formula; case; functional; remark; defect charge stable across the Si bandgap [e]
regular Si-Si bond with added 2 H near the interface of SiO2 on Si(001); 0.2 Å from interface 2 on the amorphous SiO2 side; r2SCAN meta-GGA; "one site in one model; shallow levels aren't counted"; 0.00